1. reaction Al(C2H5)3* → Al(C2H5)2* + C2H5* on Al/Ni-terminated NiAl(110) precovered with 1.8 (Cp) per nm², supercell area of 1.64 nm²: harmonic transition-state theory on RPBE//rev-vdW-DF2 (remark: only an estimate, as no saddle converged; may be too fast, as any rise to the separated fragments isn't counted) log10 of the reactive sticking probability at 300 °C, assuming no blocking by the layer -12.2
2. SiH3Cl adsorbed on Ir(111), with a quarter layer of O in fcc hollows (2×2), coverage 0.98 per nm², reacted: split into SiCl (on Ir and O), 2 × H (on Ir) and OH (with O from the surface, unbound), 3 Si-H bonds opened: vdW-DF2 (remark: not checked against measurements; other products may be lower) reactive adsorption energy relative to the gas-phase molecule (negative = exothermic) -2.57 eV
3. Si substituting for Mo at the asymmetric 60° grain boundary (-9 3 4)/(-5 -1 20) in C11b MoSi2, most stable configuration found, antisite areal density 1.66 nm⁻²: r2SCAN (remark: not checked against measurements) avg. segregation energy per anti-site atom (ref. substitutional site in bulk MoSi2, negative = attractive) -5.00 eV
4. t-HfO2 (100) slab in vacuum (P42/nmc, 8 cation layers), indexed in a 3.6 × 3.6 × 5.2 Å basis, double-sided NH3 adsorption, 3 per side per 37 Å² cell: PBEsol on r2SCAN+rVV10 geometries (remark: not checked against measurements) surface energy per unit area (mean of both faces, relative to the crystal and free NH3 at 0 K) 0.21 J/m², energy with respect to the bulk monoclinic (P21/c) phase and isolated NH3 at 0 K 195.2 meV per cation, parent-crystal ΔE vs. bulk monoclinic (P21/c) 134.8 meV per cation